## Ag2SnSbTe4 (P2/m)
PBEsol results
density of states within about 0.4 eV of the Fermi energy: 0.328 states/eV per atom

## InY₅Te₄ (I4/m), (0 0 1) surface plane, slab thickness = 9.1 Å
mTASK results
density of states within about 0.2 eV of the Fermi energy: 0.304 states/eV per atom

## ScY₂Mg, (110) slab, thickness ~7 Å, Cd replacing the outermost Mg atoms
LDA results
workfunction: 3.22 eV

## RhCo3Ni2Al6 (Fmmm)
HSE06 results
density of states within about 0.4 eV of the Fermi energy: 0.214 states/eV per atom
DOS spin polarization near E_F: 16.45 %
highest spin moment of any atom: 1.425 μB

## CoSn4 (Ccce), (010) surface, 5.7 Å film
r²SCAN results
theoretical energy band gap: 0.00 eV

## Al₆Cu₂AgNi (P3m1), (11-20) surface plane, slab thickness = 4.1 Å
HSE06 results
theoretical energy band gap: 0.00 eV

## AlAg₆ (R-3), (0001) surface plane, slab thickness = 9.3 Å
r²SCAN results
average nearest-neighbor distance ⟨d_NN⟩: 2.826 Å
separation of the film's two opposite outermost atomic planes: 7.110 Å
smallest interatomic separation: 2.807 Å

## Al₄Ga₄Mg₅ (P-1)
HSEsol results
density of states within about 0.4 eV of the Fermi energy: 0.325 states/eV per atom